{"compound": "InGaZnO4", "space_group": "P2/m", "system": "interstitial N, Ga and Zn ordered in rows, charge +3, C1 symmetry", "method": "PBEsol at r²SCAN's lattice", "remark": "further local modes may be missing", "mean separation of the defect's nitrogen atom from 2 neighbouring oxygen atoms [angstrom]": 1.270}
{"compound": "α-cristobalite SiO2(101) with 4.9 single silanols per nm²", "system": "band of the Si-O stretch of O bonded to two Si (mixed with the O-Si stretch of SiH3 bonded to O; one mode per cell) at the reacting site before the step O-SiH3* + H2O → O-SiH2(OH)* + H2 (earlier: SiH3(NiPr2) binds at O-H and loses NiPr2 as HNiPr2), 1.6 nm² cell", "method": "rev-vdW-DF2", "average bond length for the stretching mode [angstrom]": 1.617}